r2SCAN predicts that monoclinic Cs2ZrMo3O12 (space group C2/c, No. 15) has a strongest infrared line of 696 cm-1, a strongest infrared line's intensity of 5428 km/mol, a total infrared intensity of 15184 km/mol and a highest polar longitudinal frequency of 973 cm-1. r²SCAN+rVV10 and r²SCAN gives trigonal Mg3BiSb (space group P3m1, No. 156) an elastic constant (C11) of 77.8 GPa, an elastic constant (C12) of 38.8 GPa, an elastic constant (C13) of 21.7 GPa, an elastic constant (C33) of 84.3 GPa, an elastic constant (C44) of 16.4 GPa and an elastic constant (C14) of -6.4 GPa. r2SCAN predicts that CsSb(PO4)2 (space group P-3) (at 600 K) has a cubic forces at classical thermal displacements percent of harmonic of 19, a four phonon percent of heat carrying phonons scattering of 29 and a tunnelling percent of conductivity of 25. r²SCAN+rVV10 predicts that trigonal HgBi2 (space group P-3m1, No. 164) has a highest phonon frequency of 115 cm-1, a mean phonon frequency of 61 cm-1, a Debye temperature of the mean phonon frequency of 117 K, a widest phonon gap of 7 cm-1, a zero point energy of 11.4 meV/atom and an isochoric specific heat at 298 K of 0.120 J/(g K). r2SCAN predicts that CaC2-type yttrium dicarbide has a compliances at 0 K (S11 + S12) of 3.88 1/TPa, a compliances at 0 K (S13) of -0.22 1/TPa and a compliances at 0 K (S33) of 2.19 1/TPa. r2SCAN predicts that orthorhombic TlSc2F7 (space group Cmmm, No. 65) has a highest phonon frequency of 607 cm-1, a highest longitudinal phonon frequency at gamma of 605 cm-1, a mean phonon frequency of 258 cm-1, a Debye temperature of the mean phonon frequency of 494 K, a widest phonon gap of 0 cm-1 and a zero point energy of 47.9 meV/atom. HSE06 with spin–orbit coupling gives p-type carriers in tetragonal sodium alanate a Seebeck coefficient at 900 K (doping 1e+18 per cm³) of 851 μV/K, a Seebeck coefficient at 900 K (doping 1e+19 per cm³) of 653 μV/K, a Seebeck coefficient at 900 K (doping 1e+20 per cm³) of 454 μV/K and a Seebeck coefficient at 900 K (doping 1e+21 per cm³) of 256 μV/K. r2SCAN predicts that MgHgO2 (space group C2/c) (at 600 K) has a cubic forces at classical thermal displacements percent of harmonic of 24, a four phonon percent of heat carrying phonons scattering of 15 and a tunnelling percent of conductivity of 8. r2SCAN predicts that orthorhombic zinc metatitanate (space group Cmc21, No. 36) (remark: signs depend on the cell's orientation) has an ions' part of the Pockels coefficient (r42) of 39.5 pm/V, an ions' part of the Pockels coefficient (r51) of 23.4 pm/V, an ions' part of the Pockels coefficient (r33) of 13.4 pm/V, an ions' part of the Pockels coefficient (r23) of 7.44 pm/V and an ions' part of the Pockels coefficient (r13) of 2.71 pm/V. PBEsol on HSE06 bands gives p-type carriers in 2H-tungsten disulfide (space group P63/mmc, No. 194) a conductivity mass at 300 K (a) of 0.60 m_e and a conductivity mass at 300 K (c) of 0.73 m_e. HSE06 predicts that monoclinic KGaP4O12 (space group C2/m, No. 12) has an electronic permittivity of 2.26, a refractive index of 1.50, a birefringence of 0.015, a reflectance below the gap of 0.041 and an electronic polarisability of 18.4 Å³ per formula unit. HSE06 with spin–orbit coupling predicts that p-type carriers in hexagonal Ca3(BO3)As (space group P63/mmc, No. 194) has a Seebeck coefficient at 600 K (doping 1e+18 per cm³) of 738 μV/K, a Seebeck coefficient at 600 K (doping 1e+19 per cm³) of 541 μV/K, a Seebeck coefficient at 600 K (doping 1e+20 per cm³) of 351 μV/K and a Seebeck coefficient at 600 K (doping 1e+21 per cm³) of 193 μV/K. r²SCAN+U+rVV10 predicts that triclinic MnPO3F·2H2O (space group P-1, No. 2) has an isochoric specific heat at 298 K of 0.922 J/(g K). r²SCAN with spin–orbit coupling gives spinel magnesium scandium selenide (space group Fd-3m, No. 227) a undoped carriers of each sign (900 K) of 1.5e+16 per cm³. r2SCAN predicts that In3GaO6 (space group R-3) has a rms displacement along one axis at 298 K (In) of 0.063 Å, a rms displacement along one axis at 298 K (Ga) of 0.063 Å and a rms displacement along one axis at 298 K (O) of 0.073 Å. r²SCAN+rVV10 predicts that rhombohedral CdIn4P4S (space group R3m, No. 160) (at 300 kelvin) has a lattice thermal conductivity of 20 W/(m K), an isotopically pure lattice thermal conductivity of 21 W/(m K), a lattice thermal conductivity in 100 nm grains of 8.0 W/(m K), a lattice thermal diffusivity of 14 mm²/s, an isochoric heat capacity of 1.48 MJ/(m³ K) and a heat capacity weighted anharmonic linewidth percent of frequency of 0.44.